Simulation summary

| crystal | symmetry | system | functional | remark | result | observed |
|---|---|---|---|---|---|---|
| orthorhombic AgAlSe2 | I212121 | Pb at the Ag position, under -1.5% of biaxial strain in the (100) plane, 1 in 8 | PBE | - | lattice parameter a 5.938 Å; b-axis lattice constant 6.321 Å; cell length c 10.96 Å; average bond length at the dopant site (4 nearest neighbors) 2.936 Å; relative change in volume per atom 2.889 % | - |
| pyrochlore La2Ti2O7 | Fd-3m | neutral Li interstitial, 44-atom cell, from the pure elements | PET-OMat-S (machine-learned potential) | - | E_f -0.78 eV | - |
| tetragonal Ti2ZrCN2 | I4mm | - | r2SCAN | - | average DOS within approximately ±0.4 eV of the Fermi level 0.311 states/eV per atom | - |
| (010) orthorhombic PdSi surface | - | 10.4 Å film | PBEsol | - | average nearest-neighbor distance 2.391 Å; film thickness t from the outermost nuclear positions 8.416 Å; shortest interatomic distance 2.346 Å | - |
| tetragonal KLaMg2O4 | P4/mmm | - | MACE-MPA-0 (machine-learned potential) | - | volume per atom 15.4 Å³/atom | - |
| orthorhombic SnGe2ZnO4 | Pmm2 | - | HSE06@PBE | - | calculated band gap 1.99 eV | - |
| (100) monoclinic ZnSnO3 surface | C2/m | 19.0 Å film | PBE | - | specific surface energy 0.60 J/m^2 | - |
| (11-20) trigonal AgGaO2 surface | P3m1 | 4.8 Å film | WC | doubtful: the cells may differ in a second way, such as a distortion that only some of them made, so their differences needn't come from the stated change | specific surface energy 0.38 J/m^2 | - |
| orthorhombic TaNbO5 | Pmc21 | F at the O position (next to 1 Nb and 2 Ta), 1 in 20 | PBEsol | - | lattice parameter a 3.778 Å; b-axis lattice constant 7.412 Å; cell length c 6.205 Å; average bond length at the dopant site (3 nearest neighbors) 2.229 Å; relative change in volume per atom 1.081 % | - |
| orthorhombic K4MnZnTe4 | I222 | - | HSE06 | - | calculated band gap 2.69 eV | - |
| Hf3ZrS5Se3 | Cm | V substituting for Hf (next to 4 S and 2 Se), 1 in 6 | r2SCAN+D3(BJ) | - | lattice parameter a 24.84 Å; b-axis lattice constant 3.646 Å; cell length c 6.324 Å; average bond length at the dopant site (6 nearest neighbors) 2.488 Å; relative change in volume per atom -2.164 % | - |
| (010) orthorhombic CdMnZnTe3 surface | Imm2 | 4.4 Å film | PET-OMat-S (machine-learned potential) | - | specific surface energy 0.21 J/m^2 | - |
| orthorhombic K2FCl | Pma2 | - | PBEsol | doubtful: it includes the strain energy of another functional's geometry | heat of formation -2.26 eV atom⁻¹ | - |
| body-centered cubic Nb | - | - | PBE | - | lattice parameter a 3.310 Å; mass per unit volume 8.511 g/cm³; average nearest-neighbor distance 2.866 Å; shortest interatomic distance 2.866 Å | a = 3.307 Å (bcc), density = 8.55 g/cm³ (298 K) |
| AlB2-type HfB2 | P6/mmm | - | r2SCAN | - | average DOS within approximately ±0.4 eV of the Fermi level 0.090 states/eV per atom | - |
| (10-10) rhombohedral Nb2CN surface | R-3m | 4.5 Å film | LDA | - | E_vac − EF 4.48 eV | - |